Calculated properties

CAuClSe (space group Cmcm), -0.5% biaxial strain in the (010) plane; rVV10; average volume per atom 25.7 Å³/atom